First-principles data

Compound	Case	Method	Remark	Result
silanol-terminated SiO2(101) in the α-cristobalite structure, αOH = 4.9 OH/nm² (single silanols only)	reaction O-H* + SiMe2(NMe2)2 → O-SiMe2(NMe2)* + HNMe2 (first ligand exchange), cell cross-section 1.63 nm² parallel to the surface	ωB97M-V//r²SCAN+rVV10 with a CCSD(T) cluster correction	not checked against measurements	E_ads of the unreacted molecule (negative = bound) -0.98 eV; reaction energy ΔE, separated reactants → separated products -1.01 eV
Si(111) surface with each topmost Si atom bonded to one H atom	etch step (*Si)GeF3 + HF(g) → *SiH + GeF4(g) (HF breaking the last Ge-Si back bond), computational cell spanning 1.15 nm² in the surface plane	HSE06-D3(BJ)//r²SCAN+rVV10	not checked against measurements	adsorption energy ΔE_ads of the unreacted species (more negative = more strongly bound) -0.31 eV; overall reaction energy (isolated reactants to isolated products) 0.54 eV; energy of reaction from infinitely separated reactants to surface-bound products prior to desorption 0.31 eV; energy required to desorb the volatile reaction product 0.23 eV
H/Si(001)-(2×1)	reaction GaCl3(g) + H* → GaCl2* + HCl(g) (exchange with a surface group; the two bonds swap partners) at a surface Ge atom next to Si, cell cross-section 2.36 nm² parallel to the surface	ωB97M-V//r²SCAN+rVV10	not checked against measurements	E_ads of the unreacted molecule (negative = bound) -0.70 eV; reaction energy ΔE, separated reactants → separated products 0.01 eV; E_rxn with the gaseous product still adsorbed, relative to the separated reactants -0.35 eV; energy cost of desorbing the gaseous product from the surface 0.36 eV